First-principles data

Pb3Sr5F (Fmmm, No. 69), F-site P (P_{F}), substituted fraction x = 1/4 / r2SCAN+rVV10 (remark: doubtful: a label or description may not fit the structure that was computed) / substitutional energy 5.38 eV
Pt2WMg (P4/mmm, No. 123), Mg-site Pb (Pb_{Mg}), substituted fraction x = 1/8 / optB86b-vdW (remark: doubtful: it includes the strain energy of another functional's geometry) / substitutional energy 2.04 eV
ScAlO3 perovskite (Pnma), Ni substituting for Al, 1 in 8 / r2SCAN+rVV10 / substitutional energy 6.06 eV
Al3MnSc3Si2 (P31m, No. 157), Si-site Sb (Sb_{Si}), substituted fraction x = 1/6 / LDA (remark: not the ground state; doubtful: it includes the strain energy of another functional's geometry) / substitutional energy 0.47 eV
cubic Y2O3, Y-site Ta (Ta_{Y}) (site 1 of 2), substituted fraction x = 1/16 / HSE06 (remark: doubtful: it includes the strain energy of another functional's geometry) / substitutional energy 5.45 eV
Al16Pt7Ti6 (Fm-3m, No. 225), Pt-site Ag (Ag_{Pt}) (site 1 of 2), substituted fraction x = 1/7 / HSE06 / substitutional energy 3.61 eV
ZnCo2ScGe2 (P-3m1, No. 164), Co-site Ni (Ni_{Co}), substituted fraction x = 1/12 / SevenNet-l3i5 (machine-learned potential) / substitutional energy -0.18 eV
CuAgScY (P4mm, No. 99), Cu-site Cd (Cd_{Cu}), substituted fraction x = 1/8 / r2SCAN / substitutional energy 0.01 eV
SnGaBaH (P3m1, No. 156), Sn-site As (As_{Sn}), substituted fraction x = 1/9 / r2SCAN (remark: doubtful) / substitutional energy -0.26 eV
InY3S (Cmcm, No. 63), S-site Se (Se_{S}), substituted fraction x = 1/6 / PET-MAD-S 1.6 (machine-learned potential) / substitutional energy 0.73 eV
TaHf4Se10 (P-1, No. 2), Hf-site Nb (Nb_{Hf}) (site 1 of 2), substituted fraction x = 1/8 / HSE06+D3(BJ) (remark: doubtful: it includes the strain energy of another functional's geometry) / substitutional energy 2.24 eV
CuCo2MnN (P2/m, No. 10), Cu-site Ni (Ni_{Cu}), substituted fraction x = 1/6 / SevenNet-0 (machine-learned potential) / substitutional energy 0.00 eV
anti-ThCr2Si2-type BiLa2O2, O-site S (S_{O}), substituted fraction x = 1/10 / AM05 (remark: doubtful: it includes the strain energy of another functional's geometry) / substitutional energy 4.25 eV
VZr2S4Te2, Te-site Bi (Bi_{Te}) (next to 2 V and 1 Zr) in a sheet, substituted fraction x = 1/6 / rMS-RPBEl (remark: doubtful: it includes the strain energy of another functional's geometry) / substitutional energy 0.94 eV
Ga3PAsSb (P-4m2, No. 115), As-site Bi (Bi_{As}), substituted fraction x = 1/4 / r2SCAN / substitutional energy 1.18 eV
ordered SnS1.5Te0.5 (Pm, No. 6), Sn-site Bi (Bi_{Sn}) (site 2 of 4), substituted fraction x = 1/8 / rVV10 / substitutional energy 0.58 eV
BaLaMn2S5 (P4/mmm), I substituting for S (site 2 of 2), 1 in 20 / PBEsol (remark: not the ground state) / substitutional energy 1.18 eV
chalcopyrite GaCuS2, Ga-site Zn (Zn_{Ga}), substituted fraction x = 1/8 / SevenNet-l3i5 (machine-learned potential) / substitutional energy 0.13 eV
B2 RuSi, Ru-site Cu (Cu_{Ru}), substituted fraction x = 1/16 / PBEsol / substitutional energy 2.49 eV
Zr2S3 (R-3), Hf substituting for Zr (site 2 of 3), 1 in 16 / OFR2 (remark: doubtful: it includes the strain energy of another functional's geometry) / substitutional energy 0.16 eV
clinopyroxene MgGeO3 (C2/c, No. 15), Ge-site B (B_{Ge}), substituted fraction x = 1/8 / HSE06 / substitutional energy 0.64 eV
InScLa2O6 (P2_1/c, No. 14), In-site Pb (Pb_{In}), substituted fraction x = 1/4 / WC (remark: doubtful: it includes the strain energy of another functional's geometry) / substitutional energy 2.89 eV
Cd2BeMgTe4 (P1, No. 1), Te-site P (P_{Te}) (site 1 of 4), substituted fraction x = 1/16 / PBEsol / substitutional energy 1.38 eV
Co13Rh3 (P-6m2, No. 187), Rh-site Cu (Cu_{Rh}) (site 1 of 2), substituted fraction x = 1/9 / MACE-MPA-0 (machine-learned potential) / substitutional energy 0.27 eV